First-principles data

Within DFT-PBE, 6H-carborundum (P6_3mc, No. 186) (P63mc before relaxation) is found to have an energy relative to the P3m1 phase of -0.12 meV atom⁻¹.

Within SevenNet-l3i5 (machine-learned potential), ordered ZnS0.5Se0.5 (P-4m2, No. 115) is found to have an energy relative to the P3m1 phase of -12.52 meV atom⁻¹.

ordered Mg0.75Zn0.25O (R-3m, No. 166) was studied in PBE+D3 (remark: doubtful: it includes the strain energy of another functional's geometry), where its energy relative to the P3m1 phase equals -65.97 meV atom⁻¹.

Within LDA (VWN), 6H-germanium carbide (P63mc starting geometry (form 1)) (remark: doubtful: it includes the strain energy of another functional's geometry) is found to have an energy relative to the P3m1 phase of -0.87 meV atom⁻¹.

4H-zinc monosulfide (P6_3mc, No. 186) was studied in DFT-PBE (remark: doubtful: it includes the strain energy of another functional's geometry), where its energy relative to the P3m1 phase equals -0.37 meV atom⁻¹.

ordered In0.5Al0.5N (I-42d, No. 122) was studied in DFT (LDA), where its energy relative to the P3m1 phase equals -98.40 meV atom⁻¹.

ordered In0.5Sc0.5N (I-42d, No. 122) was studied in SCAN (remark: doubtful: it includes the strain energy of another functional's geometry), where its energy relative to the P3m1 phase equals 27.46 meV atom⁻¹.

wurtzite SiGe (P63mc) was studied in DFT (r2SCAN), where its energy relative to the P3m1 phase equals 14.10 meV atom⁻¹.

CuAu-I ordered In0.5Ga0.5As (P-4m2, No. 115) was studied in PBEsol+SOC, where its energy relative to the P3m1 phase equals -18.45 meV atom⁻¹.

Within DFT (LDA), Cd2SeTe (P-4m2) (remark: doubtful: it includes the strain energy of another functional's geometry) is found to have an energy relative to the P3m1 phase of -7.26 meV atom⁻¹.

Within DFT-PBE, ordered Cd0.5Hg0.5Se (R3m, No. 160) is found to have an energy relative to the P3m1 phase of -3.49 meV atom⁻¹.